Q: What does DFT-PBEsol give for Al substituting for Ru at the asymmetric 35.4° grain boundary (1 -4 1)/(-11 -4 5) (Σ27) in CsCl-type RuAl (lowest arrangement found, 7.06 antisite atoms per nm²) (remark: not checked against measurements; a lower structure may exist; may depend on the cell's size)?
A: The average segregation energy per antisite atom relative to a substitutional site in bulk RuAl (negative if bound) is -0.87 eV.